First-principles data

Calculations on zinc-blende HgS with WC (remark: doubtful: it includes the strain energy of another functional's geometry) yield a relative energy E_rel vs. the P63mc (form 1) polymorph of -1.59 meV atom⁻¹.
With r2SCAN, we obtain for moissanite-6H (CSi) (P63mc (form 2) before relaxation) (remark: doubtful: it includes the strain energy of another functional's geometry) a relative energy E_rel vs. the P63mc (form 1) polymorph of -0.19 meV atom⁻¹.
With PBE+D4, we obtain for SZn (P63/mmc, no. 194) (remark: doubtful: it includes the strain energy of another functional's geometry) a relative energy E_rel vs. the P63mc (form 1) polymorph of 281.9 meV atom⁻¹.